Simulation summary

gas-phase reaction AsH2(OMe) → AsH2 + OMe by a collision-limit estimate on CCSD(T)//PBE0-D3(BJ) (remark: not checked against measurements) -> log10 of the upper limit to the high-pressure-limit rate constant (s⁻¹) at 200 °C -12.3, log10 of the upper limit to the high-pressure-limit rate constant (s⁻¹) at 300 °C -7.0, log10 of the upper limit to the high-pressure-limit rate constant (s⁻¹) at 400 °C -3.3
the gas-phase reaction GeCl3(OtBu) → GeCl3 + OtBu by a collision-limit estimate on ωB97M-V//PBE0-D3(BJ) (remark: not checked against measurements) -> log10 of the upper limit to the high-pressure-limit rate constant (s⁻¹) at 200 °C -19.6, log10 of the upper limit to the high-pressure-limit rate constant (s⁻¹) at 300 °C -12.7, log10 of the upper limit to the high-pressure-limit rate constant (s⁻¹) at 400 °C -7.9
gas-phase reaction PCl2(hmds) → PCl2 + hmds, hmds: bis(trimethylsilyl)amido by a collision-limit estimate on PBE0-D3(BJ) (remark: not checked against measurements) -> log10 of the upper limit to the high-pressure-limit rate constant (s⁻¹) at 200 °C -17.1, log10 of the upper limit to the high-pressure-limit rate constant (s⁻¹) at 300 °C -10.4, log10 of the upper limit to the high-pressure-limit rate constant (s⁻¹) at 400 °C -5.8
gas-phase reaction GaBr3(C2H4) → GaBr3 + C2H4 by a collision-limit estimate on ωB97M(2)//PBE0-D3(BJ) (remark: not checked against measurements; a ligand is only loosely held) -> log10 of the upper limit to the high-pressure-limit rate constant (s⁻¹) at 200 °C 12.8